Calculated properties

## PbSnF8 (I-4)
r2SCAN+rVV10 results
volume: 12.1 Å³/atom

## ZrAl3-type Pd3Tl (I4/mmm)
r²SCAN results
volume: 16.5 Å³/atom

## Na5C2H3Cl5 (P2/m), no spin
r²SCAN results
volume: 17.3 Å³/atom

## Cs2Cu2ZrTe4 (C222)
r²SCAN results
volume: 34.2 Å³/atom